{"compound": "Al₂Pd₆Pt₃Ni₅", "space_group": "C2", "method": "HSE06", "remark": "doubtful", "total magnetic moment per atom [μB/atom]": 0.34}
{"compound": "MnFe2Ni3", "space_group": "P4/mmm", "method": "r²SCAN", "theoretical Eg [eV]": 0.00}
{"compound": "rhombohedral cadmium metastannate", "system": "ruthenium-on-cadmium substitution (Ru_Cd), 1/8 substitution", "method": "r²SCAN-L", "total magnetic moment per cell [μ_B]": 0.074, "largest atomic spin magnetic moment [μ_B]": 0.114}
{"compound": "GaPdRuZr", "space_group": "I4̄m2", "method": "PET-OMat-S (machine-learned potential)", "E_form [eV/atom]": -0.62}